DFT results

[HSE06 hybrid DFT] cubic ordered AlSb0.75As0.25 (P-43m, no. 215), Pd dopant on an Al site (Pd_{Al}), ordered phase of the alloy (remark: spin-orbit coupling matters here, and is left out; less sure for a partly filled d or f shell): transition level above valence band (+1/0) = 0.21 eV, transition level below conduction band (+1/0) = 1.21 eV, transition level above valence band (0/-1) = 0.62 eV, transition level below conduction band (0/-1) = 0.80 eV
[HISS] Si, Al at a substitutional site adjacent to a Cr interstitial defect (Al_{Si}–Cr_{i}), total magnetic moment 4 μB for q = +1 and 5 μB for q = 0 (remark: such values missed their lab check): relaxation energy (charge +1, from the geometry of charge 0) = 0.07 eV, Huang Rhys factor (charge +1, from the geometry of charge 0) = 3.1, effective phonon energy (charge +1, along the +1/0 configuration coordinate) = 23 meV, relaxation energy (charge 0, from the geometry of charge +1) = 0.08 eV, Huang Rhys factor (charge 0, from the geometry of charge +1) = 3.3, effective phonon energy (charge 0, along the +1/0 configuration coordinate) = 24 meV
[r2SCAN meta-GGA] MgO, Al dopant on a Mg site adjacent to a H interstitial defect (Al_{Mg}–H_{i}), charge 0, Cs symmetry, atom: the defect's H, with 4 Mg and 4 O as neighbours: single-atom (Einstein) wavenumber (stiffest axis, with all other atoms held) = 1830 cm-1, single-atom (Einstein) wavenumber (middle axis, with all other atoms held) = 1712 cm-1, single-atom (Einstein) wavenumber (softest axis, with all other atoms held) = 1464 cm-1
[r2SCAN+rVV10] orthorhombic Pbcn Hf0.5Zr0.5O2, in-plane cell vectors of the polar phase's (101) plane scaled by +3% biaxial strain, own orientation of lowest energy, one special quasi-random Hf16Zr16O64 cell: effective coordination number of Hf = 5.8, mean bond length of Hf = 2.080 Å, effective coordination number of Zr = 5.8, mean bond length of Zr = 2.094 Å, effective coordination number of O = 2.9, mean bond length of O = 2.087 Å
[BEEF-vdW on rev-vdW-DF2 geometries] clean Pt(111) single-crystal surface, ordered monolayer of the phosphonic acid C11H26NO3P (R-PO(OH)2 → RPO3H* + ½ H2, R = 11-aminoundecyl), 2-molecule cell, 4.28 molecules/nm² (remark: this kind of calculation missed its lab check; such changes were mostly too negative): change in work function on coating = -2.66 eV
[PBEsol on r2SCAN geometries] an extra Ni atom in amorphous TiSi2O6, Fermi level at mid-gap (remark: not checked against measurements; a learned potential made the glass): most stable charge state = 1 e
[optB88-vdW//rev-vdW-DF2] reaction HfCp2Cl2(g) + SiH3N(CH3)2(g) → HfSi(s) + 2 CpH(g) + CH3NCH2(g) + 2 HCl(g) (remark: this method missed its lab check, putting depositions too far uphill): electronic reaction energy = 5.28 eV, reaction free energy with each gas at 1 bar (200 °C) = 3.03 eV, reaction free energy with each gas at 1 bar (300 °C) = 2.60 eV, reaction free energy with each gas at 1 bar (400 °C) = 2.17 eV
[r2SCAN molecular dynamics] bare a-InGaZnO4 surface, recoil ejection of Zn from the surface, PKA: Zn with 3 Zn–O bonds to the surface, depth from topmost atom: 1.55 Å, E_PKA = 11.84 eV, direction: outward normal, cell: 1.16 nm², temperature: 0 K, one trajectory (remark: a learned potential made the glass): magnetic moment within the Zn's atomic spheres (at 8.98 fs) = 0.00 μB, magnetic moment within the Zn's atomic spheres (at 18.62 fs) = 0.00 μB, magnetic moment within the Zn's atomic spheres (at 27.28 fs) = 0.00 μB, magnetic moment within the Zn's atomic spheres (at 38.97 fs) = 0.18 μB, magnetic moment within the Zn's atomic spheres (at 52.67 fs) = 0.33 μB, magnetic moment within the Zn's atomic spheres (at 68.83 fs) = 0.38 μB
[HSE06 on r2SCAN geometries] a-InGaZnO (In:Ga:Zn = 4:2:3), O atom (bonded to 2 In, 1 Ga and 1 Zn; 2.67 Å from the defect) at an O vacancy holding two H (charge 0; as two H on metals; the missing O was bonded to 1 In, 1 Ga and 2 Zn; nearest metals Ga at 1.6 Å, Zn at 1.9 Å, In at 2.5 Å, Zn at 2.7 Å and Zn at 3.4 Å) (remark: such values missed their lab check; a learned potential made the glass): quadrupole coupling C_Q of ¹⁷O = -2.42 MHz
[ωB97M-V//ωB97X-D3(BJ)] product complex of the gas-phase protolysis Ru(Me-amd)2(CO)2 + HI → Ru(Me-amd)I(CO)2 + HMe-amd, singlet; HMe-amd: N,N'-dimethylacetamidine, Me-amd: N,N'-dimethylacetamidinate (remark: not checked against measurements): enthalpy at 298 K relative to the separated reactants = -158.5 kJ/mol
[PBEsol on r2SCAN geometries] hexagonal NbSi2 (P6_222, no. 180), vanadium interstitial defect (remark: not checked against measurements): solution energy (against bulk V) = 3.45 eV
[HSE06 on r2SCAN+rVV10 geometries] unsupported (100) nanosheet comprising 6 cationic layers of orthorhombic Pca21-HfO2, polarization along c, HCl adsorbed on both sides, 2 per side per 25 Å² surface cell (remark: not checked against measurements; the bare film is only metastable; sensitive to the arrangement of H): change in ionisation energy from the bare film (from the bulk band edge, mean of both faces) = 0.78 eV